Computed values

Calculations on an ordered monolayer of the phosphonic acid C4H11O3P (R-PO(OH)2 → RPO3H* + ½ H2, R = butyl) on bare RuAl(110) surface (3.19 molecules/nm², 2 per cell) with BEEF-vdW on rev-vdW-DF2 geometries (remark: this kind of calculation missed its lab check; r2SCAN+rVV10's magnetism here may be an artefact; such changes were mostly too negative) yield a coating-induced work function change of -1.25 eV.
With r2SCAN+rVV10, we obtain for the reaction Cl* → Cl(g) (desorption of a radical) at a surface In atom at the trench's edge on InAs (001) (beta2(2x4) reconstruction, otherwise clean) (an adjacent As free of adsorbates, cell area 2.96 nm²) an In–Cl bond distance prior to dissociation of 2.38 angstrom.
With r2SCAN+rVV10, we obtain for perovskite-phase SrZrO3 with 2 interstitial hydrogen and 1 strontium vacancy for every 8 formula units (most stable configuration found, stress-free, Pm symmetry, pseudocubic setting (a ≤ b ≤ c)) (remark: not checked against measurements; includes local shifts around the defects) an average polar displacement of Zr along a of 0.055 angstrom, a mean Zr polar displacement along the b axis of 0.000 angstrom and a c component of the average Zr polar displacement of 0.014 angstrom.
Calculations on Na incorporated on the Ta sublattice (NaTa) in TaN in P-6m2 (Δμi ≤ 0 and vacancy E_f ≥ 0 as the only bounds on the rich limits, no limits from other compounds) with DFT-r2SCAN (remark: not checked against measurements; a structure wasn't relaxed in its final electronic state) yield a solution energy of Na under Ta-rich conditions, relative to bulk Na of 3.68 eV and a solution energy of Na under N-rich conditions, relative to bulk Na of 1.03 eV.
With DFT-HSE06, we obtain for Tc incorporated on the Al sublattice (TcAl) in corundum (Al2O3) (charge +3, spin 1/2, about C1 symmetry, nucleus: O with 1 Tc at 1.85 Å and 3 Al at 1.93 to 2.13 Å, 1.85 Å from the atom with the most spin) a smallest-magnitude principal value of the ¹⁷O hyperfine tensor of 10.6 MHz, a ¹⁷O HFC principal value Aii (second largest in magnitude) of 14.8 MHz, a ¹⁷O A-tensor eigenvalue of largest magnitude of -44.8 MHz and an A_iso^core(¹⁷O) of 13.4 MHz.
With DFT-r2SCAN, we obtain for an O atom (neighbours Ga at 1.94 Å (which has 3 O), Zn at 1.95 Å (4 O), In at 2.04 Å (5 O); 2.61 Å from the defect) at an O vacancy with one H 2.1 Å away (charge -1; as H on metal; the missing O was bonded to 2 Ga and 1 Zn; the metals nearest to the vacant site are Ga at 1.4 Å, Ga at 1.4 Å, Zn at 1.9 Å, Ga at 3.8 Å and In at 3.8 Å) in amorphous InGaZnO4 of low density (5.24 g/cm³) (remark: not checked against measurements; a learned potential made the glass; metals trap two of the electrons, and in HSE06 such forms are almost never as stable as charge +1; without the cell's charged background, about 0.2 eV higher per unit of positive charge; with the core hole its sign may differ) an initial-state O 1s core-level binding energy shift relative to the O average in the defect-free film of -0.27 eV and a change in the atom's initial-state O 1s binding energy on introducing the defect of -0.27 eV.
Calculations on an O atom (neighbours Ga at 1.84 Å (which has 4 O), Ga at 1.89 Å (5 O), Ga at 1.95 Å (4 O); 3.61 Å from the defect) at an O vacancy with one H 3.6 Å away (charge -1; as H on metal; the missing O was bonded to 1 In and 2 Ga; the metals nearest to the vacant site are In at 1.5 Å, Ga at 1.7 Å, In at 2.5 Å, Ga at 3.0 Å and Ga at 3.3 Å) in amorphous indium-gallium oxide (1:2 In:Ga) with HSE06 on r2SCAN geometries (remark: such values missed their lab check; a learned potential made the glass; metals trap two of the electrons, and in HSE06 such forms are almost never as stable as charge +1) yield a ¹⁷O QCC (C_Q) of 4.81 MHz and an asymmetry parameter of the nuclear quadrupole interaction of 0.82.
Calculations on Pd(111) slab, initially bare, with Br surface coverage of 3.8 atoms per square nanometre (0.79 nm^2 surface supercell) with rev-vdW-DF2//r2SCAN+rVV10 (remark: its electronic state is in doubt; r2SCAN+rVV10 missed its lab check on level shifts; r2SCAN+rVV10's magnetism here may be an artefact) yield a φ of 5.33 eV and a change in surface work function compared with the surface before modification of -0.18 eV.
Calculations on Mn on Si's site in HfSiO4 in I41/amd with DFT-HSE06 yield a shortest Mn–O separation, defect charge +2 of 1.61 angstrom, a Mn off-site displacement, q = +2 of 0.00 angstrom, a shortest Mn–O separation, defect charge +1 of 1.66 angstrom, a Mn off-site displacement, q = +1 of 0.00 angstrom, a shortest Mn–O separation, defect charge 0 of 1.73 angstrom and a Mn off-site displacement, q = 0 of 0.00 angstrom.
Calculations on Cl on O's site next to Nb on Zr's site in monoclinic ZrO2 in P21/c (charge 0, spin 1, on the O site with 3 Zr at a mean 2.09 Å, about C1 symmetry, nucleus: Zr with 6 O at 2.04 to 2.26 Å and 1 Cl at 2.62 Å, 3.6 Å from the atom with the most spin) with r2SCAN on HSE06 geometries yield a net spin within the atom's Voronoi cell of 0.008 electrons.
With rev-vdW-DF2, we obtain for CH3CH2O on the (0001) surface of ruthenium precovered with 5.9 CH3 species per nm² (cell cross-section 1.02 nm^2) a q_ads (Bader) of -0.50 e, a ΔΦ_ads of 0.03 eV and a highest adsorbate normal-mode frequency (harmonic approximation) of 3017 cm^-1.
Calculations on Sc incorporated on the Sn sublattice (ScSn) in tetragonal rutile SnO2 (charge 0, spin 1/2, about Cs symmetry, nucleus: Sn with 6 O at 2.04 to 2.07 Å, 4.71 Å from the atom with the most spin) with DD-PBE0 on HSE06 geometries (remark: the isotropic part lacks core polarization) yield an a_iso(¹¹⁹Sn) of 12.6 MHz and a ¹¹⁹Sn dipolar hyperfine coupling T (A∥ = a_iso + 2T) of 0.26 MHz.
Calculations on the dissociation of adsorbed Al(CH3)F2 into adsorbed AlF2 and CH3 on the Al-terminated Ni2Al3(10-11) surface with RPBE//rev-vdW-DF2 yield an intrinsic activation energy of the surface step, from the adsorbed reactant of 0.95 eV and a transition-state energy relative to the gas-phase reactant of -0.81 eV.
Calculations on the O–vacancy complex (ON–VN) in beta-Si3N4 in P63/m (N sites: CN = 3 to Si, d_avg = 1.73 Å, and CN = 3 to Si, d_avg = 1.74 Å, M = 0 μB (q = 0), 1 μB (q = -1), metastable at q = 0) with HSE06 + one-dimensional multiphonon theory (remark: other routes probably dominate; such values missed their lab check badly, and real capture can be far faster) yield a hole-capture cross section of the -1 charge state at room temperature, direct multiphonon process of 3.1e-24 cm², a hole-capture cross section of the -1 charge state at 150 K, direct multiphonon process of 1.2e-24 cm², a hole-capture cross section of the -1 charge state at 450 K, direct multiphonon process of 1.4e-23 cm², a Cp (300 K, direct multiphonon capture, defect charge q = -1 before capture) of 3.5e-17 cm³/s and an Ea(σp) near 300 K, q = -1 before capture of 0.07 eV.
Calculations on a surface O atom (bonded to H and Ga, and to Ti of the adsorbate; 0.3 Å below the adsorbate-free surface's top heavy atom) beside the adsorbed product of the step O-H* + Ti(NMe2)4 → O-Ti(NMe2)3* + HNMe2 on hydroxylated β-Ga2O3(010) surface with 5.8 terminal and 5.8 bridging OH groups per nm² (adsorbate coverage of 0.73 per nm²) with HSE06 ΔSCF on r2SCAN+rVV10 geometries (remark: its lab check passed, but had no case like this; the product may have lower forms) yield an O 1s binding energy (referenced to the vacuum level of the adsorbate-free surface, calibrated to one measured line) of 537.19 eV and an EB(O 1s) − EB(substrate O 1s) of 1.44 eV.
With DFT-r2SCAN, we obtain for an O atom (bonded to 2 In and 1 Ga; to 3 In and 1 Ga without the defect; 3.28 Å from the defect) at interstitial H (charge -1; as H on metal; nearest metals In at 1.8 Å, In at 2.1 Å, Zn at 3.0 Å, In at 3.1 Å and In at 3.4 Å) in amorphous In-Ga-Zn oxide (In:Ga:Zn = 4:1:1) (remark: such values missed their lab check; a learned potential made the glass; usually not the lowest form at this charge) a ¹⁷O QCC (C_Q) of 3.79 MHz and an asymmetry parameter of the nuclear quadrupole interaction of 0.56.